First-principles data

When a nonpolar o-phase (Pbcn) Hf0.5Zr0.5O2 (100) film with 6 layers of metal ions and vacuum on both sides (Miller indices referred to a 4.9 × 5.7 × 5.2 Å cell, alternating Hf and Zr planes, 1 O replaced by NH per 30 Å² cell on each surface) is calculated with r²SCAN+rVV10 (remark: not checked against measurements; it may have no barrier to the lower form; sensitive to the arrangement of H; only metastable), the unsigned vacuum potential jump ΔV_vac between opposite faces is 0.00 eV.
We ran PW6B95-D3(BJ)//ωB97X-D3(BJ) on gas-phase ligand exchange between TiF4 and In(CH3)3 to form Ti(CH3)F3 and In(CH3)2F (remark: not checked against measurements; the saddle lies below the separated products; a lower saddle may exist) and found that its ΔH‡(298 K) relative to separated reactants on the singlet surface is -1.5 kJ/mol.
We ran r2SCAN on WC (space group #187) (WC prototype, isotropic in-plane tensile strain in (10-10), out-of-plane dimension relaxed) (remark: past the first instability in r2SCAN) and found that its lowest phonon frequency at 12% biaxial strain (small-supercell wavevectors, translational modes excluded, negative if imaginary) is 2.93 THz and its lowest phonon frequency at 14% biaxial strain (small-supercell wavevectors, translational modes excluded, negative if imaginary) is -4.02 THz.
When the band of the antisymmetric C-H stretch of CH3 bonded to Mo (one mode per cell) at the reacting site after the step O-MoCl4* + AlMe3 → O-MoMeCl3* + AlMe2Cl (earlier: MoCl5 binds at O-H and loses Cl as HCl) on (101) surface of α-cristobalite SiO2 with 4.9 Q³ silanols/nm² (cell area 1.6 nm²) is calculated with PBEsol (remark: not checked against measurements; the product may have lower forms), the surface-normal component of the infrared intensity per cell is 0.0 km/mol.
When an O atom (bonded to 3 Ga; 3.24 Å from the defect) at an O vacancy with one H 3.2 Å away (charge -1; as H on metal; the missing O was bonded to 3 In and 1 Ga; the metals nearest to the vacant site are Ga at 1.7 Å, In at 1.8 Å, In at 2.5 Å, Ga at 3.6 Å and Ga at 3.7 Å) in amorphous indium gallium oxide with an atomic In:Ga ratio of 1:1 is calculated with r2SCAN (remark: not checked against measurements; a learned potential made the glass; metals trap two of the electrons, and in HSE06 such forms are almost never as stable as charge +1; without the cell's charged background, about 0.2 eV higher per unit of positive charge; with the core hole its sign may differ), the initial-state O 1s binding energy relative to the average for oxygen in the defect-free film is -0.19 eV and the initial-state O 1s core-level binding energy shift relative to the same atom in the defect-free structure is -0.24 eV.
When a single Zr adatom at a close-packed step on the Mo(110) surface is calculated with r²SCAN+rVV10 (remark: this method missed its lab check on metal adatoms; the slab's magnetism may be an artefact), the E_ads at the step foot (vs. free atom, negative = bound) is -6.875 eV.
We ran PBEsol on HSE06 geometries on a complex of substitutional scandium on the hafnium site and substitutional tantalum on the hafnium site in ferroelectric orthorhombic HfO2 (charge +1, spin 1/2, about C1 symmetry, nucleus: Sc with 7 O at 2.10 to 2.30 Å, part of the defect, 2.15 Å from the atom with the most spin) (remark: not checked against measurements; the electron may be partly the host's own) and found that its C_Q(⁴⁵Sc) is -18.8 MHz.
When the etch step (*Si)Ge(OH)3 + H2O(g) → *SiH + Ge(OH)4(g) (H2O breaking the last Ge-Si back bond; once the site has reacted with 2 H2O) on Si0.5Ge0.5(100)-(2×1), with one H on each dimer atom (at the Ge that starts bonded to O at 1.78, O at 1.79, O at 1.80 and Si at 2.39 Å, whose 2.39 Å bond breaks, 1.22 nm² cell) is calculated with transition-state theory on HSE06-D3(BJ)//r²SCAN+rVV10 (remark: r2SCAN+rVV10 missed its lab check on barriers; a lower path may exist; one random arrangement of the alloy), the log₁₀ of the barrier-crossing rate (s⁻¹ per free site) from the gas phase at 25 °C and 1 Torr is -24.3, the log₁₀ of the barrier-crossing rate (s⁻¹ per free site) from the gas phase at 250 °C and 1 Torr is -13.1, the log₁₀ of the barrier-crossing rate (s⁻¹ per free site) from the gas phase at 600 °C and 1 Torr is -7.1, the log10 of the rate constant in s⁻¹ for reaction from the adsorbed state at 25 °C is -20.7, the log10 of the rate constant in s⁻¹ for reaction from the adsorbed state at 250 °C is -6.8 and the log10 of the rate constant in s⁻¹ for reaction from the adsorbed state at 600 °C is 0.5.
We ran r²SCAN+rVV10//rev-vdW-DF2 on CH3OH* → CH3* + OH* on C2H5-precovered Ru(0001) (5.9 C2H5/nm²) (surface cell area 1.02 nm²) (remark: not checked against measurements) and found that its reaction energy at infinite separation of the adsorbed species is -0.23 eV.
We ran HSE06 on an O vacancy with added 2 F near the interface of amorphous HfO2 on amorphous In2O3 (2.0 Å into the amorphous HfO2 from interface 1) (remark: one site in one model; a lower state of another sort isn't counted; a lower structure may be missing; not checked against measurements) and found that its binding energy against dissociation into 2 free F atoms (positive = bound), at E_F = E_V of amorphous In2O3 is 5.14 eV.
We ran r²SCAN+rVV10 on one H2O molecule in CaMgSi2O6 with an amorphous structure (most favorable site in one cell, center to nearest glass atom 2.38 Å before insertion, shortest contact after insertion 1.68 Å for H–O, no thermal motion) (remark: a learned potential made the glass; bonds of the glass change; for the intact gas, which may also react with the glass) and found that its highest harmonic vibrational wavenumber of the guest in the rigid glass is 3640 cm^-1, its ω_harm of the guest (2nd highest mode, fixed host) is 3140 cm^-1, its guest harm. vib. freq. (3rd highest, glass fixed) is 1590 cm^-1, its 4th highest harmonic frequency of the guest (host atoms fixed) is 830 cm^-1, its 5th highest harmonic frequency of the guest (host atoms fixed) is 670 cm^-1 and its 6th highest harmonic frequency of the guest (host atoms fixed) is 520 cm^-1.
When a Zn atom (bonded to 4 O at 1.88 to 2.00 Å) in amorphous In-Ga-Zn oxide (In:Ga:Zn = 1:3:6) (defect-free, quenched sample 5) is calculated with r2SCAN (remark: such values missed their lab check; a learned potential made the glass), the C_Q(⁶⁷Zn) is -18.8 MHz and the quadrupolar asymmetry parameter η_Q is 0.70.
When a Ga dangling bond backed by two As atoms and one O atom near the Al2O3 interface with the cation-terminated (001) face of In0.5Ga0.5As (0.5 Å into the In0.5Ga0.5As from interface 1, the upper cation-terminated (001) face of In0.5Ga0.5As against Al2O3, total charge 0, reaction: Ga-H + H′2 → Ga-H′ + HH′) is calculated with r²SCAN + transition-state theory with a kT/h prefactor (remark: one path at one site in one model; not checked against measurements), the log10 k_f (k_f in s⁻¹, ZPE-corrected) at 125 °C is -4.1, the log10 k_f (k_f in s⁻¹, ZPE-corrected) at 400 °C is 3.1, the log10(k_reverse [s⁻¹]) at 125 °C, incl. ZPE is -3.9 and the log10(k_reverse [s⁻¹]) at 400 °C, incl. ZPE is 3.2.
When a Zn atom (bonded to 4 O at 1.99 to 2.08 Å) in amorphous InGaZnO_x (In/Ga/Zn molar ratio 1/1/4) (quenched structure 6, no defects) is calculated with r2SCAN (remark: such values missed their lab check; a learned potential made the glass), the C_Q(⁶⁷Zn) is 10.7 MHz and the quadrupolar asymmetry parameter η_Q is 0.77.
We ran HSE06 on r²SCAN geometries on an O atom (bonded to 4 In at 2.09 to 2.64 Å) in amorphous In-Ga oxide (In:Ga = 3:1) (defect-free, quenched sample 7) (remark: such values missed their lab check; a learned potential made the glass) and found that its C_Q (e²qQ/h) of ¹⁷O is 3.45 MHz.
We ran r²SCAN+rVV10 on the band of the antisymmetric N-H stretch of weakly hydrogen-bonded NH2 bonded to Hf and Si (the lower in wavenumber of 2 such; one mode per cell) at the reacting site after the step N-H* + N-Hf(NH2)3* → (N)2Hf(NH2)2* + NH3 (earlier: HfCl4 binds at N-H and loses Cl as HCl, then NH3 replaces the grafted group's Cl with NH2, releasing HCl (three times)) on NH2/NH-terminated β-Si3N4(0001) (6.0 NH2 nm⁻², 6.0 NH nm⁻²) (cell area 1.5 nm²) (remark: such values missed their lab check in r2SCAN+rVV10; the product may have lower forms; rough for a hydrogen-bonded group) and found that its anharmonic vibrational frequency in the Morse approximation is 3338 cm^-1.
We ran r2SCAN on the 13 non-hydroxyl O atoms (those within 4 Å of the defect) at interstitial H (charge -1; as a hydroxyl; nearest metals Ga at 2.5 Å, In at 2.7 Å, Ga at 3.1 Å, In at 3.2 Å and Ga at 3.2 Å) in amorphous indium gallium oxide with an atomic In:Ga ratio of 1:2 (remark: not checked against measurements; a learned potential made the glass; the structure isn't a minimum in HSE06; metals trap two of the electrons, and in HSE06 such forms are almost never as stable as charge +1; includes a lasting rearrangement of the glass; without the cell's charged background, about 0.2 eV higher per unit of positive charge) and found that its initial-state ⟨E_B(defect) − E_B(no defect)⟩ for the O 1s level of the same atoms is -0.16 eV.
We ran HSE06 on r²SCAN+rVV10 geometries on polar o-Hf0.5Zr0.5O2 with 12.5% of the cations replaced by Gd and 3.12% of the O sites left vacant as compensation (in-plane lattice fixed to the polar phase's (001) plane at -2% biaxial strain, most stable orientation of this phase, one Hf14Zr14Gd4O62 special quasirandom structure) (remark: not checked against measurements; 4f levels left out) and found that its highest occupied level relative to that of the polar Pca2_1 film, aligned at the anions is -0.09 eV and its conduction-band-minimum shift from the polar Pca21 film's value, anion-aligned is -0.14 eV.
When a freestanding (101)-oriented tetragonal HfO2 (P42/nmc) thin film with a thickness of 6 cation layers (indexed on a 3.6 × 3.6 × 5.2 Å cell, with 2 H2O taken up on each face, doped with 1 Ti for Hf per 45 Å² cell, dopants in the second cation layer at the face with the lower vacuum level before doping) is calculated with r²SCAN on r²SCAN+rVV10 geometries (remark: the same calculation in r2SCAN+rVV10 missed its lab check; the doped film is only metastable), the segregation energy relative to the slab center (negative = favorable) is -0.176 eV per Ti.
We ran r2SCAN on substitutional ruthenium on the zirconium site in zircon-type ZrSiO4 and found that its d_min(Ru–O), q = +2 is 1.96 angstrom, its Ru off-site displacement, q = +2 is 0.15 angstrom, its d_min(Ru–O), q = +1 is 1.99 angstrom, its Ru off-site displacement, q = +1 is 0.29 angstrom, its d_min(Ru–O), q = -4 is 2.10 angstrom and its Ru off-site displacement, q = -4 is 0.74 angstrom.
When a complex of one sulfur vacancy and 2 hydrogen atoms near the interface of amorphous SiO2 on single-layer MoS2 (d = 1.5 Å from interface 1 into ML MoS2) is calculated with HISS (remark: one site in one model; a broken-symmetry spin state; not checked against measurements), the binding energy of 2 H relative to free atoms (positive = bound), in charge state -1 before and after is 4.82 eV.
We ran r2SCAN on AlCo (space group #221) ((112)[-1-11] shear loading, all other σ_ij = 0) and found that its deformation energy (1.4% strain in shear) is 0.8 meV/atom, its deformation energy (3.5% strain in shear) is 4.9 meV/atom, its deformation energy (7% strain in shear) is 18.1 meV/atom, its deformation energy (10.5% strain in shear) is 37.8 meV/atom, its deformation energy (14% strain in shear) is 62.6 meV/atom and its deformation energy (17.5% strain in shear) is 91.2 meV/atom.
When the etch step CH2F2(g) → CH2F (on 1 Al and 1 O) + F (on 1 Al) (CH2F2 breaking its C-F bond) on bare a-Al2O3 (1.11 nm² surface cell) is calculated with RPBE//r²SCAN+rVV10 (remark: not checked against measurements; one patch of a glass that a learned potential made), the barrier height ΔE‡ above the adsorbed pre-reaction complex is 0.86 eV, the TS energy relative to isolated reactants is 0.63 eV and the E_a,rev is 2.60 eV.
We ran r²SCAN+rVV10 on the perovskite compound GdScO3 (coherently strained (111) film, biaxial ε_∥ = +2%, P21/c symmetry) (remark: not checked against measurements) and found that its strain-induced energy change ΔE from the zero-stress state is 32.1 meV per formula unit and its in-plane stress (σ_xx + σ_yy)/2 (tensile positive) is 3.3 GPa.
We ran RPBE//rev-vdW-DF2 on the reaction Co(PF3)4* → Co(PF3)3* + PF3* on Co/Si-terminated CoSi2(110) and found that its activation energy (E_a) relative to the adsorbed reactant state is 0.93 eV.
We ran r²SCAN+rVV10 with HSE06 band edges on substitutional lead on the aluminum site in ordered AlSb0.5As0.5 (space group #115) (atomically ordered alloy) (remark: this method missed its lab check) and found that its highest stable defect charge state is 1 e and its lower end of the stable charge-state range is 0.00 e.
When HfO2 (polar orthorhombic, No. 29) doped with La and Nb on 6.25% and 6.25% of the cation sites respectively (+2% biaxially strained (001) film, disorder represented by a single Hf28La2Nb2O64 SQS, concerted polarization flip via Pbcm as the oxygens pass between cations from one side of their plane to the other) is calculated with r2SCAN (remark: the same calculation in r2SCAN+rVV10 missed its lab check; real films switch at far lower fields), the ideal coercive field from the steepest point of the switching energy profile, forward is 17.6 MV/cm and the intrinsic coercive field for backward switching, from the steepest slope of the energy path is 17.1 MV/cm.
When interstitial O near the Al2SiO5/GaN(0001) interface (5.4 Å into the GaN from interface 2, the N face, (000-1), of GaN against Al2SiO5, bonded to 4 Ga at charge +2, bonded to 3 Ga at charge -2) is calculated with r2SCAN (remark: one site in one model; includes a wider rearrangement of the stack; the defect moves or rebonds away from this site; the same calculation in HSE06 missed its lab check), the Fermi level position above the GaN VBM where the stable charge state changes between +2 and +1 is 0.97 eV and the Fermi level position above the GaN VBM where the stable charge state changes between +1 and 0 is 1.08 eV.
We ran PBEsol on the band of the antisymmetric C-H stretch of CH3 bonded to Si (6 modes per cell) at the reacting site after the step O-H* + SiMe3(NMe2) → O-SiMe3* + HNMe2 on Y2O3(111) (bixbyite, hydroxylated, 3.1 bridging OH/nm²) (cell area 1.9 nm²) (remark: not checked against measurements; the product may have lower forms) and found that its surface-normal component of the infrared intensity per cell is 21 km/mol.
We ran RPBE//r²SCAN+rVV10 on the removal of one surface atom as AuO(g) on initially bare Au(111), after adsorbing 20.6 O per nm² (0.87 nm² cell) (remark: not checked against measurements; a rebuilt layer, which a real surface needn't reach; an upper bound) and found that its E_removal (easiest site found, any ligands from the surface) is 3.56 eV.
When SiC (polytype 4H, P63mc) with 3.8×10²⁰ cm⁻³ of Al impurities at 0.781% occupancy of the C sublattice (neutral dopant in a periodic supercell, quasi-cubic site with 4 Si neighbors, undoped r2SCAN lattice parameters, 3m site symmetry, without SOC) is calculated with TASK on r²SCAN geometries (remark: not checked against measurements; another form is close in energy, and other methods may prefer it), the normalized valence-band group velocity (to the undoped band), corrected for dopant-superlattice folding, at the one-hole-per-dopant level is 0.98, the fraction of spectral weight preserved in the unfolded valence band at the energy that one hole per impurity atom would reach is 85 %, the aluminum share of the valence band at the level one hole per dopant would reach is 0.1 % and the original-atom share of the valence band before doping at the one-hole-per-dopant level is 0.6 %.
When substitutional silver on the germanium site in tetragonal GeO2 (charge -1, spin 1, about D2h symmetry, nucleus: Ge with 6 O at 1.82 to 1.93 Å, 2.91 Å from the atom with the most spin, mean of 2 alike) is calculated with PBEsol on HSE06 geometries, the ⁷³Ge NQCC (eQV_zz/h) is -27.0 MHz and the Voronoi spin population of the atom is 0.000 electrons.